Tetrakis(dimethylamido)hafnium adsorbed on a full inhibitor layer of 1,3-dimethylimidazol-2-ylidene (bound by IMe + H* → C5H9N2*; 0.8 per nm²) on a-HfO2 slab with 6.7 surface OH per nm² (1.19 nm² supercell) was studied in r2SCAN+rVV10 (remark: not checked against measurements; crowded by its periodic images; one patch of a glass that a learned potential made), where its molecular adsorption energy (negative if bound) equals -2.17 eV.
Vacancy-assisted diffusion of substitutional Ta on Ir sites in iridium (path: the lowest for long-range travel) was studied in GGA-PBEsol (remark: a rival form or path lies close; this method missed its lab check), where its lowest principal value of the elastic dipole difference, saddle point minus orientation-averaged ground state (positive = expansive) equals -4.3 eV, its intermediate principal component of the activation elastic dipole, saddle point minus orientation-averaged ground state (positive if it expands the crystal) equals 6.3 eV and its maximum eigenvalue of the elastic dipole difference P_saddle − ⟨Pgs⟩, with ⟨ ⟩ the average over orientations (positive = expansive) equals 21.0 eV.
Within DFT-LDA, polar orthorhombic (Pca21) ZrO2 with Si on 12.5% of the cation sites, with the dopants filling adjacent cation planes in turn, normal to the polar phase's a axis (stress-free, Zr28Si4O64 cell) (remark: not checked against measurements) is found to have an orientationally averaged ε∞ of 5.33.
Within r2SCAN+rVV10, NEt3 adsorbed on Mo(110), with half a layer of O in threefold hollows (2×1) (not dissociated, surface concentration 0.89E14 cm-2) (remark: not checked against measurements) is found to have a ΔE_ads (negative means binding) of -0.97 eV.
Li2PdAl (F-43m) ((001) top surface, current along [110], single crystal with fully diffuse surfaces) was studied in r2SCAN + a Boltzmann size-effect model (remark: not checked against measurements; its bulk resistivity comes from a calculation that missed its lab check), where its square-wire resistivity at 295 K and 5 nm linewidth equals 23.8 μΩ·cm, its square-wire resistivity at 295 K and 10 nm linewidth equals 15.4 μΩ·cm and its square-wire resistivity at 295 K and 20 nm linewidth equals 11.2 μΩ·cm.
an isolated pair of neutral P and Pd atoms (lowest electronic state found, head-on collision, by centre-of-mass energy) was studied in scalar-relativistic Hartree-Fock (remark: not checked against measurements), where its minimum interatomic separation R_min in a collision at 1000 eV equals 0.542 Å and its minimum interatomic separation R_min in a collision at 3000 eV equals 0.3699 Å.
One B atom captured by the Cu monovacancy in tetragonal copper dialuminide (I4/mcm) was studied in r²SCAN (remark: not checked against measurements), where its log₁₀(N_vac/N_host) for a trapped B fraction of 0.5 at T = 100 °C equals -9.7, its log₁₀(N_vac/N_host) for a trapped B fraction of 0.5 at T = 400 °C equals -5.7 and its log₁₀(N_vac/N_host) for a trapped B fraction of 0.5 at T = 800 °C equals -3.8.
Within transition-state theory on r2SCAN+rVV10, the reaction HfI4 → HfI3* + I* at a full inhibitor layer of (dimethylamino)trimethylsilane (bound by SiMe3(NMe2) → SiC5H14N* + ½ H2; 2.0 per nm²) on pristine W(110) (1.48 nm² slab cell, gas phase at 10 Pa) (remark: not checked against measurements; from a constrained structure, not a true saddle; the inhibitors move aside, over an unknown barrier; the rate leaves out the wait in a deeper state, so may be far too fast; the top may be a constrained point on the way into the layer; with estimated vibrations) is found to have a log10 of net reaction events per site per second at 150 °C, disregarding competing reactions of 1.8, a log10 of net reaction events per site per second at 250 °C, disregarding competing reactions of 1.3 and a log10 of net reaction events per site per second at 350 °C, disregarding competing reactions of 0.9.
Within B3LYP-D4/C-PCM, the cleavage of the Hf-O bond in HfF3-OSi(OH)3 (a model cluster for Hf silicate) by aqueous HF (3 additional explicit water molecules, 1 M etchant, pathway in which the metal first binds the incoming group) (remark: this method missed its lab check; the metal has fewer neighbors than in many solids, so may react far more easily than its film; the metal may hold too few waters; ωB97M-V's barriers on metals are below measured ones; forms with a further bridge, which can be much lower, were left out) is found to have a G(top) − G(bottom) at 25 °C for the two points that set the ωB97M-V barrier of 43.1 kJ/mol.
Within a collision-limit estimate on ωB97M(2)//PBE0-D3(BJ), the gas-phase reaction ZnH(NEtMe) → Zn(NEtMe) + H (remark: not checked against measurements) is found to have a maximum possible log10 k∞ at 200 °C, k∞ in s⁻¹ of -21.3, a maximum possible log10 k∞ at 300 °C, k∞ in s⁻¹ of -14.6 and a maximum possible log10 k∞ at 400 °C, k∞ in s⁻¹ of -9.9.
vacancy-compensated Mg-doped Pca2₁ Hf0.5Zr0.5O2, Mg on 3.12% of cation sites and vacancies on 1.56% of O sites (0 GPa, Zr16Hf15MgO63 quasirandom supercell, single configuration) was studied in r2SCAN+rVV10, where its ⟨Z*⟩ of Mg equals 2.26 e, its ⟨Z*⟩ of Hf equals 5.21 e, its ⟨Z*⟩ of Zr equals 5.30 e and its ⟨Z*⟩ of O equals -2.62 e.
Within LAK on r2SCAN geometries, a Zn atom (bonded to 4 O at 1.88 to 2.10 Å) in InGaZnO4 in a low-density amorphous state at 5.24 g/cm³ (pristine, quenched model 8) (remark: such values missed their lab check; a learned potential made the glass) is found to have a QCC C_Q for Zn-67 of 27.2 MHz.
Within rev-vdW-DF2 on r2SCAN+rVV10 geometries, one Au atom on a free-standing trigonal-prismatic (1H) MoSe2 monolayer lacking one Se atom in the upper face and the Se atom directly beneath it (remark: not checked against measurements) is found to have a cross-layer diffusion barrier starting at the landing site of 2.31 eV.
RuO(Me-amd) on Ru(0001) (Me-amd: N,N'-dimethylacetamidinate) was studied in rev-vdW-DF2, where its internal C-C bond length of the adsorbate equals 1.51 Å and its Ru–O bond distance in the adsorbate equals 1.86 Å.
Within r2SCAN+rVV10, lone gallium adatom on suspended monolayer graphene with a subnanometre one-ring pore (six C atoms removed) whose 6 edge atoms are each capped by one hydrogen atom (remark: not checked against measurements) is found to have a cross-layer diffusion barrier starting at the landing site of 1.77 eV.
Within HSE, an As–Pt defect pair (As_Si–Pt_Si) in silicon (charge -1, spin 1, about C3v symmetry, nucleus: Si with 4 Si at 2.35 to 2.36 Å, 5.99 Å from the atom with the most spin, mean of 3 alike) (remark: the ground state is unsure; sensitive to the k-mesh; rough, as it's sensitive to the k-mesh; the isotropic part lacks core polarization) is found to have an isotropic hyperfine interaction with the ²⁹Si nucleus of -5.75 MHz and an anisotropic ²⁹Si hyperfine constant b (A∥ = a + 2b) of -0.87 MHz.
Within r²SCAN, an In atom (bonded to 5 O; 3.60 Å from the defect) at an O vacancy holding one H (charge +1; as H on metal; the missing O was bonded to 1 Ga and 3 Zn; nearest metals Ga at 1.7 Å, Zn at 1.9 Å, Zn at 2.5 Å, Zn at 2.6 Å and Zn at 3.2 Å) in amorphous In-Ga-Zn oxide (In:Ga:Zn = 1:1:4) (remark: not checked against measurements; a learned potential made the glass; includes a lasting rearrangement of the glass; without the cell's charged background, about 0.2 eV higher per unit of positive charge; with the core hole its sign may differ) is found to have an In 1s XPS binding energy shift (initial-state approximation) referenced to the mean of all In sites in the defect-free film of 0.19 eV and an initial-state ΔBE(In 1s) vs. the same atom without the defect of 0.20 eV.
Within r2SCAN+rVV10 with PBEsol's Born charges and ε∞, the 8-formula-unit BaTiO3 perovskite supercell with 2 Hf substituted for Ti (one quasi-random cell, stress-free, space group Cm, pseudocubic axes a ≤ b ≤ c, single domain at 0 K and fixed strain) (remark: this method missed its lab check; the cell is polar, so this may be a frozen ferroelectric's response) is found to have a mean static dielectric constant ε0 of 38.3, a static relative permittivity along the a axis of 44.7, a static κ along the b axis of 44.7 and a c-axis static dielectric constant of 25.7.
Within HSE, a Mo-for-Zr substitution (Mo_Zr) in monoclinic zirconia (net magnetization 1 μB (q = +1), 2 μB (q = 0)) is found to have a (0/1+) charge transition level above the VBM of 2.68 eV and a (0/1+) charge transition level below the CBM of 2.61 eV.
Within ωB97M-V//ωB97X-D3(BJ), gaseous BFI⁻ (anion of: fluoroiodoboron) is found to have a spin multiplicity of the ground state of 1.
Within HSE06-D3(BJ)//r2SCAN+rVV10, the reaction SiH4(g) → SiH3* + H* (dissociative adsorption; SiH3 goes to the Ga adatom and H to the N rest atom) at an adatom and the nearest rest atom (bare Ga and bare N) on 2×2 Ga adatom structure of clean GaN(000-1) (1.05 nm² surface cell) (remark: not checked against measurements) is found to have a precursor-state adsorption energy before reaction (negative = bound) of -0.57 eV and an energy of the product relative to the separated reactants of -3.31 eV.
Within ωB97X-D3(BJ), the pre-reaction complex of the gas-phase protolysis MoO2Br2 + N2H4 → MoO2(NH2NH)Br + HBr (S = 0) is found to have a Mo–Br separation for the bond that undergoes scission in the reaction of 2.49 Å, a Mayer bond order (MBO) of the Mo–Br bond cleaved during the reaction of 0.92, a H–N separation for the bond that undergoes scission in the reaction of 1.02 Å, a Mayer bond order (MBO) of the H–N bond cleaved during the reaction of 0.95, a Mo–N separation for the bond created by the reaction of 2.26 Å and a Mayer bond order of the Mo–N bond formed in the reaction of 0.53.
The ligand transfer F* + AlCl(CH3)2 → Cl* + AlF(CH3)2, which hands Cl to a top Si atom (originally bonded to 3 O and 1 F) on non-crystalline SiO2 with 4.1 F atoms per square nanometre (1.45 nm² surface cell) was studied in transition-state theory on r2SCAN+rVV10 (remark: this method missed its lab check on barriers; a higher saddle may lie on the way; one patch of a glass that a learned potential made; the products lie above the transition state), where its common logarithm of the reaction frequency per free site in s⁻¹ at 150 °C, gas supplied at 1 Torr equals -3.6, its common logarithm of the reaction frequency per free site in s⁻¹ at 250 °C, gas supplied at 1 Torr equals -2.9, its common logarithm of the reaction frequency per free site in s⁻¹ at 350 °C, gas supplied at 1 Torr equals -2.4, its log10 of the kinetic constant in s⁻¹ for the adsorbed molecule passing over the barrier at 150 °C equals -0.4, its log10 of the kinetic constant in s⁻¹ for the adsorbed molecule passing over the barrier at 250 °C equals 2.0 and its log10 of the kinetic constant in s⁻¹ for the adsorbed molecule passing over the barrier at 350 °C equals 3.6.
A Ru-for-C substitution (Ru_C) in trigonal ditungsten carbide (P-31m) (energetically preferred site among the inequivalent ones) was studied in RPBE on r2SCAN geometries (remark: not checked against measurements), where its defect formation energy of dissolved Ru, carbon chemical potential from diamond, Ru from its bulk equals 4.43 eV.